Computed values

When Au3Na2KSbP (space group R3m, no. 160) (ε_biax = +1.6% in the (0001) plane, all other strains zero) is calculated with r2SCAN+rVV10, the energy relative to the unstrained cell is 2.942 meV/atom and the mean in-plane stress, positive in tension is 1.149 GPa. We ran optPBE-vdW on tin lead silicide (Sn3Pb2Si3) (space group P3m1, no. 156) (+1% biaxial strain parallel to (10-10)) and found that its energy relative to the unstrained cell is 1.626 meV/atom. When Cd3Mg2SSe4 (space group R3m, no. 160) (+0.75% biaxial strain parallel to (0001)) is calculated with DFT-PBEsol, the energy relative to the unstrained cell is 0.808 meV/atom and the mean in-plane stress, positive in tension is 0.647 GPa. We ran PET-OMAD-S (machine-learned potential) on scandium indium gallium nitride (ScInGa2N4) (space group R-3m, no. 166) (+2.4% biaxial strain parallel to (0001)) and found that its energy relative to the unstrained cell is 16.88 meV/atom and its mean in-plane stress, positive in tension is 10.13 GPa. When SnSb2S2Te2 (space group R3m, no. 160) (+0.8% uniaxial deformation along [1-100]) is calculated with rVV10, the energy relative to the unstrained cell is 0.302 meV/atom and the uniaxial stress, positive in tension is 0.408 GPa. When Ca6S5Se (space group C2/m, no. 12) (-1% uniaxial deformation along [100]) is calculated with DFT-PBEsol, the energy relative to the unstrained cell is 0.651 meV/atom and the uniaxial stress, positive in tension is -0.912 GPa. When Ga2BP3 (space group P3m1, no. 156) (+1.2% uniaxial deformation along [0001]) is calculated with DFT-PBEsol, the energy relative to the unstrained cell is 1.567 meV/atom and the uniaxial stress, positive in tension is 2.611 GPa. When delafossite copper aluminum dioxide (space group R-3m, no. 166) (+2% biaxial strain parallel to (10-10)) is calculated with DFT-r2SCAN, the energy relative to the unstrained cell is 11.74 meV/atom and the mean in-plane stress, positive in tension is 9.146 GPa. We ran DFT-PBEsol on rutile tin(IV) oxide ([001], [110] shear strain component = +3.6%) and found that its energy relative to the unstrained cell is 4.411 meV/atom and its shear stress is 3.225 GPa. When Ga2AlPAs2 (space group I-4m2, no. 119) (+1% uniaxial deformation along [100]) is calculated with DFT-r2SCAN, the energy relative to the unstrained cell is 0.890 meV/atom and the uniaxial stress, positive in tension is 1.276 GPa. When chalcopyrite AgInS2 (space group I-42d) (+1% uniaxial strain along [100]) is calculated with SevenNet-0 (machine-learned potential), the energy relative to the unstrained cell is 0.188 meV/atom and the uniaxial stress, positive in tension is 0.235 GPa. When Al2In2As3Sb (space group R3m, no. 160) (+1% uniaxial deformation along [1-100]) is calculated with PET-OMat-S (machine-learned potential), the energy relative to the unstrained cell is 0.574 meV/atom and the uniaxial stress, positive in tension is 0.659 GPa. When n = 3 Ruddlesden–Popper Ti3Sr4O10 (ε_biax = +1% in the (001) plane, all other strains zero) is calculated with rigid-ion Morse (force field), the energy relative to the unstrained cell is 2.491 meV/atom and the mean in-plane stress, positive in tension is 3.019 GPa. We ran DFT-r2SCAN on magnesium zinc oxide (Mg3ZnO4) (space group P4/nmm, no. 129) (-1.5% biaxial strain parallel to (001)) and found that its energy relative to the unstrained cell is 4.815 meV/atom and its mean in-plane stress, positive in tension is -5.446 GPa. We ran r2SCAN+rVV10 on cesium lead bromide (Cs2PbBr4) (space group C2/m, no. 12) (-1% biaxial strain parallel to (010)) and found that its energy relative to the unstrained cell is 0.722 meV/atom and its mean in-plane stress, positive in tension is -0.297 GPa. We ran MACE-MPA-0 (machine-learned potential) on Cu2SiS3 (space group Imm2, no. 44) (-2.25% biaxial strain parallel to (010)) and found that its energy relative to the unstrained cell is 7.926 meV/atom and its mean in-plane stress, positive in tension is -3.228 GPa. We ran EAM (force field) on the Ti-Pd compound TiPd7 (space group I4/mmm, no. 139) (+1.2% biaxial strain parallel to (100)) and found that its energy relative to the unstrained cell is 1.379 meV/atom and its mean in-plane stress, positive in tension is 1.140 GPa. When Ga2Se2Te (space group I41md, no. 109) (-2% uniaxial deformation along [001]) is calculated with PET-OMAD-S (machine-learned potential), the energy relative to the unstrained cell is 1.022 meV/atom and the uniaxial stress, positive in tension is -0.590 GPa. We ran DFT (LDA) on ZrSSe (space group P3m1, no. 156) (ε_biax = +3% in the (0001) plane, all other strains zero) and found that its energy relative to the unstrained cell is 17.16 meV/atom and its mean in-plane stress, positive in tension is 4.190 GPa. When molybdenum dinitride (space group P63/mmc, no. 194) (+1.2% uniaxial deformation along [11-20]) is calculated with DFT-PBEsol, the energy relative to the unstrained cell is 1.804 meV/atom and the uniaxial stress, positive in tension is 5.327 GPa. When Cs4BaSr3Bi4 (space group I-42m) (-0.8% biaxial strain in the (001) plane) is calculated with DFT-r2SCAN, the energy relative to the unstrained cell is 0.457 meV/atom and the mean in-plane stress, positive in tension is -0.178 GPa. When K2Li2ThO4 (space group C2/m) (-0.75% biaxial strain in the (001) plane) is calculated with DFT-r2SCAN, the energy relative to the unstrained cell is 0.511 meV/atom and the mean in-plane stress, positive in tension is -0.678 GPa. We ran DFT-PBEsol on barium tungsten oxide (Ba2WO5) (space group Pnma, no. 62) (uniaxial [100] strain of +3.6%, laterally clamped) (remark: doubtful: two programs disagree under PBEsol) and found that its energy relative to the unstrained cell is 6.642 meV/atom. We ran PET-MAD-S 1.6 (machine-learned potential) on zinc monosulfide (space group P3m1, no. 156) (-1% biaxial strain parallel to (10-10)) and found that its energy relative to the unstrained cell is 1.556 meV/atom and its mean in-plane stress, positive in tension is -1.321 GPa. When iron rhodium cobalt silicide (FeRhCoSi) (space group F-43m, no. 216) (-1% uniaxial deformation along [001]) is calculated with MACE-MPA-0 (machine-learned potential), the energy relative to the unstrained cell is 0.343 meV/atom and the uniaxial stress, positive in tension is -0.924 GPa. When TiSn3S3Se5 (space group P3m1) (+1.6% uniaxial strain along [1-100], other dimensions held) is calculated with rVV10, the energy relative to the unstrained cell is 1.675 meV/atom and the uniaxial stress, positive in tension is 1.482 GPa. We ran MACE-MPA-0+D3(BJ) (machine-learned potential) on α-quartz GeO2 (space group P3121) (+1.6% uniaxial strain along [1-100]) and found that its energy relative to the unstrained cell is 0.588 meV/atom and its uniaxial stress, positive in tension is 0.840 GPa. When kesterite CZGeS (+3% biaxial strain parallel to (110)) is calculated with DFT-r2SCAN, the energy relative to the unstrained cell is 15.80 meV/atom and the mean in-plane stress, positive in tension is 4.420 GPa. When copper cadmium gallium selenide (CuCd2GaSe4) (space group I-4, no. 82) (-2.4% biaxial strain parallel to (110)) is calculated with SevenNet-l3i5 (machine-learned potential), the energy relative to the unstrained cell is 7.458 meV/atom and the mean in-plane stress, positive in tension is -1.910 GPa. When Al2Ga2As3Sb (space group Cmm2, no. 35) (+2% uniaxial deformation along [010]) is calculated with MACE-MPA-0 (machine-learned potential), the energy relative to the unstrained cell is 2.332 meV/atom and the uniaxial stress, positive in tension is 1.496 GPa. We ran DFT-HSE06 on cobalt monoboride (space group Pnma, no. 62) (ε_biax = +1.6% in the (001) plane, all other strains zero) and found that its energy relative to the unstrained cell is 8.614 meV/atom and its mean in-plane stress, positive in tension is 11.19 GPa. We ran DFT-PBEsol on Ba4As2HBr (space group R-3m, no. 166) (+3% biaxial strain parallel to (0001)) and found that its energy relative to the unstrained cell is 5.465 meV/atom and its mean in-plane stress, positive in tension is 0.892 GPa.